First-principles data

According to HSE, silicon(IV) oxide (space group C2/c) (+1.6% biaxial strain in (010), no Poisson relaxation) has a calculated band gap of 7.22 eV. Measurements on unstrained SiO2 (phase not stated) find a band gap of 9.0 eV (300 K).